Calculated properties

[r2SCAN+U] Li2MnAsO6 (#5): nearest neighbours (As–O) = 1.82 Å, nearest neighbours (Mn–O) = 1.87 Å, nearest neighbours (Li–O) = 1.98 Å
[r2SCAN+U+rVV10] KNiIrCl6 (P312): hole mass (in the ab plane) = 5.8 m_e, hole mass (along c) = 7.6 m_e
[r2SCAN] Na2In3Ge (#8): interband ε2 (0.5 eV) = 18, interband ε2 (0.75 eV) = 13, interband ε2 (1 eV) = 17, interband ε2 (1.25 eV) = 19, interband ε2 (1.5 eV) = 18, interband ε2 (2 eV) = 24
[r2SCAN+U shifted to the HSE06 gap] Ni3PaO6 (R3): calculated onset above band gap = 0.14 eV, onset of direct absorption at 10 per μm = 1.73 eV, direct absorption at 589 nm = 35 per μm, efficiency of an ideal solar cell 0.5 μm thick by direct absorption = 26.8 %
[r2SCAN+rVV10 shifted to the HSE06 gap] Na2PaSnTe4 (#10): calculated onset above band gap = 0.15 eV, onset of direct absorption at 10 per μm = 1.18 eV, direct absorption at 589 nm = 0.76 per μm, efficiency of an ideal solar cell 0.5 μm thick by direct absorption = 24.6 %
[r2SCAN] La2Y4Sn3O2 (I4/mmm): log moment slope with log volume = -0.39, hydrostatic bulk modulus = 73.8 GPa
[r2SCAN] Y5As4P (I4/m): mean Bader basin volume (Y) = 15.5 Å³, mean Bader basin volume (As) = 33.5 Å³, mean Bader basin volume (P) = 32.1 Å³
[r2SCAN+rVV10] C8H6BrIN2O3 (#2): bulk over shear modulus = 2.11, longitudinal sound speed = 3.12 km/s, transverse sound speed = 1.68 km/s, mean sound speed = 1.88 km/s, Debye temperature = 243 K, minimum lattice thermal conductivity = 0.68 W/(m K)
[r2SCAN + spin-orbit coupling] ordered MgTe0.5S0.5 (#156): valence spin splitting = 0.00 meV, conduction spin splitting = 0.00 meV
[r2SCAN] Zr3TiAs2 (Immm): mean Bader charge (Zr) = 1.06 e, mean Bader charge (Ti) = 0.68 e, mean Bader charge (As) = -1.93 e
[r2SCAN shifted to the HSE06 gap] K3Mg2HgF9 (#164): onset of direct absorption at 1 per μm = 6.48 eV, calculated onset above band gap = 0.93 eV, onset of direct absorption at 10 per μm = 6.97 eV, direct absorption at 589 nm = 0.00 per μm, efficiency of an ideal solar cell 0.5 μm thick by direct absorption = 0.0 %
[r2SCAN] AgZn3(CO3)4 (C2): distance to the next valence band of its spin = 0.02 eV